Simulation summary

Ca₂Sn₃O₈ (C2/m, #12)
functional: r2SCAN meta-GGA
density-of-states mass of the electrons: 0.38 mₑ
density-of-states mass of the holes: 14.19 mₑ
electrons' least distance to the next band, among the states near their edge: 3.26 eV
electron mass in the lightest direction: 0.33 mₑ
electron mass in the heaviest direction: 0.44 mₑ
distance from the electrons' edge to the other spin's: 0.00 eV